When TiNb6Ge (Amm2, orthorhombic) is calculated with MACE-MPA-0 (machine-learned potential), the lowest optical-branch frequency at the BZ center (negative for an imaginary mode) is 94.60 cm-1.